| crystal | space group | system | method | remark | result |
|---|---|---|---|---|---|
| Ta2O5 in non-crystalline form | - | reaction Ta-O + H2S → Ta-SH + H-O of one molecule with one Ta-O bond, for one 2.01 Å Ta–O bond chosen for its low-energy transition state, attacked Ta coordinated by 5 O, leaving O by 3 Ta, Ta–O–Ta angles 100° and 141° to that bond | PBE0-D3(BJ) on r2SCAN+rVV10 geometries | the same calculation in r2SCAN+rVV10 missed its lab check on reaction energies; a learned potential made the glass; the search is unsure in glasses with a metal; the attacked bond doesn't fully break; the product is barely a minimum | energy of reaction from the separated gas molecule and glass, negative when energetically favored 0.65 eV |
| non-crystalline In–Ga–Zn oxide with [In]:[Ga]:[Zn] = 5:1:6 | - | Zn atom (bonded to 4 O; 3.30 Å from the defect) at an O vacancy (charge 0; the missing O was bonded to 2 In and 1 Ga; nearest metals In at 1.6 Å, Ga at 1.7 Å, In at 2.4 Å, Zn at 3.3 Å and In at 3.6 Å) | DFT (r2SCAN) | not checked against measurements; a learned potential made the glass; it may ionize in a larger cell; with the core hole its sign may differ | initial-state Zn 1s binding energy relative to the average for zinc in the defect-free film -0.02 eV; initial-state contribution to the Zn 1s binding energy shift, referenced to the same atom with no defect present -0.08 eV |
| Ta | P42/mnm, No. 136 | diffusion of interstitial lithium | DFT (r2SCAN) | this method missed its lab check | highest saddle-point energy relative to the substitutional solute 2.18 eV |
| F-modified Al(100) (9.4 F nm⁻² added to the bare surface) | - | recoil ejection of F from the surface, outward normal impulse on an outermost fluorine atom bound to 1 surface aluminum atom, recoil energy 8.417 eV, one trajectory in a 1.27 nm² simulation cell at 0 K | r2SCAN molecular dynamics | - | potential energy change at 6.05 fs 1.70 eV; potential energy change at 13.16 fs 3.65 eV; potential energy change at 20.34 fs 4.91 eV; potential energy change at 31.04 fs 6.02 eV; potential energy change at 44.13 fs 6.52 eV |
| aqueous conversion of [CeF3(H2O)4] (distorted pentagonal bipyramidal, doublet) to [CeF3(H2O)2] (trigonal bipyramidal, doublet) | - | reaction balanced with liquid water | r2SCAN-D4/SMD//B3LYP-D4 with no outer waters | not checked against measurements; Ce's f orbital was held fixed, which can move it by several kJ/mol | standard Gibbs energy difference (products − reactants) at 25 °C -2.1 kJ mol⁻¹ |
| wurtzite Al0.75Sc0.25N with 2.08% of the anions replaced by P | - | unstressed, one Al36Sc12PN47 SQS, uniform polarity inversion across the flat-layer hexagonal state | r2SCAN+rVV10 | - | mean displacement of the anion sublattice relative to the cation sublattice 1.072 Å; path-averaged effective charge of an anion -3.00 e |
| zinc-blende AlP | F-43m | I on P's site | hybrid DFT (HSE06) | a charge may not be stable | ZPL energy for hole capture by the +1 charge state 1.90 eV; reorganization energy for hole capture by the q = +1 defect 0.32 eV; average phonon energy for hole capture in charge state +1 32 meV; Huang–Rhys factor S (lower bound, hole capture, q = +1) 10.1; classical energy barrier for hole capture by multiphonon emission at charge +1 1.93 eV; emission peak energy for radiative hole capture in charge state +1 1.58 eV |
| gas-phase addition of H2O to W((CH3)3CN)2(N(CH3)2)2 giving W((CH3)3CNH)((CH3)3CN)(N(CH3)2)2(OH) | - | - | PBE0-D3(BJ)//ωB97X-D3(BJ) | not checked against measurements | 298 K reaction enthalpy -41.8 kJ mol⁻¹ |
| GaAs | - | silicon dopant on an arsenic site paired with a zinc dopant on a gallium site, charge -1, spin 1/2, about C3v symmetry, nucleus: Ga with 4 As at 2.45 to 2.46 Å, 6.18 Å from the atom with the most spin, mean of 3 alike | r2SCAN on HSE06 geometries | the isotropic part lacks core polarization; in a test radical the isotropic part was over 25% off the all-electron value | A_iso(⁶⁹Ga) 29.1 MHz; axial hyperfine coupling constant b of ⁶⁹Ga (with A∥ = a + 2b) 5.49 MHz |
| otherwise bare AlN(10-10) surface | - | reaction GaCl2* + H* → GaCl* + HCl(g) (elimination from an adsorbed fragment; the group's Cl leaves with the other site's H) at two bonded surface atoms (Al-H and N-GaCl2), simulation cell of area 1.23 nm² | r2SCAN+rVV10 | the surface rearranged as it relaxed | change in zero-point energy on reaction to the separated products -0.05 eV |
| monoclinic HfO2 | P21/c, No. 14 | chromium dopant on a hafnium site, -1 charge state with 3 unpaired e⁻ | DFT (PBEsol) | - | Cr–O distance (7th nearest O atom) 2.70 Å; Cr–O stretching force constant for the 7th nearest O atom -1.2 eV/Å² |
| non-crystalline In–Ga–Zn oxide with [In]:[Ga]:[Zn] = 3:2:1 | - | O atom (neighbours Ga at 1.80 Å (which has 4 O), Zn at 1.91 Å (5 O), Zn at 1.92 Å (4 O)), defect-free quenched configuration #5 | LAK ΔSCF on r2SCAN geometries | not checked against measurements; a learned potential made the glass | O 1s XPS binding energy shift vs. the mean over O atoms in the defect-free film 0.05 eV |
| hexagonal La2O3 | - | bismuth dopant on a lanthanum site, charge +1, spin 1/2, about C3v symmetry, nucleus: La with 7 O at 2.37 to 2.77 Å, 4.67 Å from the atom with the most spin, mean of 3 alike | DD-PBE0 on HSE06 geometries | this charge is never the stable one | integrated spin magnetization in the atom's Voronoi volume 0.000 electrons |
| Cl-substituted anatase TiO2(001), with 5.5 O/nm² of the initially bare surface replaced by 2 Cl per O | - | reaction O(surface) + 2 HCl(g) → 2 Cl(surface) + H2O(g), cell area 1.28 nm² | r2SCAN+rVV10 | not checked against measurements; a rebuilt layer, which a real surface needn't reach; the starting surface has a lower form | integral reaction energy at this coverage, averaged from zero coverage -1.16 eV; coverage-averaged reaction energy, 3.1 nm⁻² → this coverage -0.36 eV |
| As on Ga's site near the interface of Al2O3 on As-terminated GaAs(001) | - | 2.5 Å into the GaAs from interface 2, the lower As-terminated (001) face of GaAs against Al2O3, at a site bonded to 4 As | hybrid DFT (HSE06) | one site in one model; shallow levels aren't counted | thermodynamically stable charge state for EF at the GaAs valence band maximum 2 e; stable charge state at the CBM of GaAs 0.00 e |
| B adatom on a freestanding 2H-MoSe2 monolayer | - | - | hybrid DFT (HSE06) | the same atoms are lower as another defect; not checked against measurements | neutral formation energy referenced to α-B 3.62 eV |